{"compound": "potassium cerium titanium sulfide (K2Ce2TiS6)", "space_group": "C2/m, monoclinic", "method": "r²SCAN+rVV10", "total magnetic moment per atom [μB per atom]": 0.18}
{"compound": "TbFe2Ge2", "space_group": "I4/mmm", "method": "r²SCAN", "shortest Fe–Ge bond length [angstrom]": 2.45, "shortest Tb–Ge bond length [angstrom]": 3.04}
{"compound": "Ba2NiRh2 intermetallic", "space_group": "Immm, orthorhombic", "method": "r²SCAN", "K0 [GPa]": 63}
{"compound": "TaAu8 intermetallic", "space_group": "I4/mmm, tetragonal", "method": "r²SCAN", "Fermi-level density of states g(EF) in the presence of SOC [per eV per atom]": 0.41}
{"compound": "La4Ge5Si2", "space_group": "P2/m", "method": "r²SCAN", "imaginary dielectric function ε2 (interband only) at 0.5 eV": 61, "imaginary dielectric function ε2 (interband only) at 0.75 eV": 42, "imaginary dielectric function ε2 (interband only) at 1 eV": 36, "imaginary dielectric function ε2 (interband only) at 1.25 eV": 35, "imaginary dielectric function ε2 (interband only) at 1.5 eV": 28, "imaginary dielectric function ε2 (interband only) at 2 eV": 18}
{"compound": "CoGe2", "space_group": "Fm-3m", "method": "r²SCAN", "400–700 nm absorption cross section per volume of a sphere in water in the small-particle limit [μm²/μm³]": 16, "700–1350 nm absorption cross section per volume of a sphere in water in the small-particle limit [μm²/μm³]": 7.6}
{"compound": "Tl2ReI2Cl4", "space_group": "C2/m, monoclinic", "method": "r²SCAN+rVV10", "me* along c [m₀]": 4.2, "electron mass parallel to the b-axis [m₀]": 5.3, "effective mass of electrons normal to the (100) plane [m₀]": 13}
{"compound": "ZrRhAg2", "space_group": "I4/mmm", "method": "r²SCAN", "shear modulus μ [GPa]": 56.7, "E [GPa]": 151, "Poisson ratio (ν)": 0.33, "calculated density [g/cm3]": 10, "B [GPa]": 150, "universal anisotropy index A^U": 1.2}